Simulation summary

formula  system  theory  remark  result
Ga-Zn-O in the amorphous phase (Ga:Zn at. ratio 1:5)  O atom (bonded to 1 Ga and 2 Zn; 3.79 Å from the defect) at interstitial H (charge -1; as H on metal; nearest metals Zn at 1.6 Å, Zn at 1.8 Å, Zn at 1.9 Å, Zn at 3.3 Å and Zn at 3.4 Å)  LAK on r2SCAN geometries  such values missed their lab check; a learned potential made the glass; usually not the lowest form at this charge  quadrupole coupling C_Q of ¹⁷O 5.08 MHz
bare β-Ga2O3(010)  ligand transfer O* + COCl2 → O-COCl* + Cl*, which hands Cl to a top Ga atom (originally bonded to 3 O), 1.37 nm² cell  RPBE//r2SCAN+rVV10  not checked against measurements; the surface is metastable, as it has a lower form  activation barrier (from the adsorbed state) 0.36 eV; transition-state energy (relative to the separated reactants) 0.47 eV; reverse barrier 2.23 eV; overall barrier (largest rise from any state to a later one) 0.47 eV
am-InGaZnO4  Ga atom (with a share of the trapped electrons; neighbours O at 1.85, 1.90 and 1.95 Å; nearest metal In at 2.68 Å; 1.79 Å from the defect) at an O vacancy (charge 0; the missing O was bonded to 1 In, 1 Ga and 2 Zn; nearest metals Ga at 1.8 Å, In at 2.3 Å, Zn at 2.5 Å, Zn at 2.5 Å and Zn at 3.2 Å)  HSE06 ΔSCF on r2SCAN geometries  not checked against measurements; a learned potential made the glass  core-level Ga 2p binding-energy shift (relative to its element's mean in the defect-free film) 0.09 eV
gas-phase reaction W(OtBu)5 → W(OH)(OtBu)4 + Me2C=CH2  -  PBE0-D3(BJ)//ωB97M-V  not checked against measurements; the functionals disagree widely  activation enthalpy at 298 K (one step) 151.6 kJ/mol
a-InGaZnO (In:Ga:Zn = 3:1:2)  O atom (bonded to 1 In, 1 Ga and 2 Zn at 1.84 to 2.26 Å), defect-free, quenched sample 6  LAK on r2SCAN geometries  such values missed their lab check; a learned potential made the glass; the sign means little, as η is near 1  quadrupole coupling C_Q of ¹⁷O -3.79 MHz
the gas-phase reaction IrCl(CO)2 + NH3 → Ir(NH2)(CO)2 + HCl  -  transition-state theory on ωB97M(2)//PBE0-D3(BJ)  not checked against measurements; the saddle lies below the separated products; a lower saddle may have been missed; the barrier from the reactants' complex may be much higher  log10 of the rate per molecule in s⁻¹ under 100 Pa of the co-reactant (200 °C) -3.2; log10 of the rate per molecule in s⁻¹ under 100 Pa of the co-reactant (300 °C) -2.2; log10 of the rate per molecule in s⁻¹ under 100 Pa of the co-reactant (400 °C) -1.5
Cl_i in a-In-Ga-O (In:Ga = 3:1)  at a site where it rests at charge -1 as a chloride ion, with Cl bonded to In at 2.43 Å, In at 2.67 Å, In at 2.69 Å, Fermi level at the conduction band minimum, against ½Cl2  HISS  a learned potential made the glass; not checked against measurements; one site in one model; includes a lasting rearrangement of the glass  formation energy (charge -1) -0.41 eV
near-interfacial V_O center in the Al2O3 (amorphous)/β-Ga2O3(-201) stack  2.6 Å into the amorphous Al2O3 from interface 2, at a site bonded to 3 Al  r2SCAN  one site in one model; one charge is only metastable; includes a wider rearrangement of the stack; not converged with the cell's size; a lower structure may be missing; the same calculation in HSE06 missed its lab check  transition level above valence band of β-Ga2O3 (+2/+1) 3.29 eV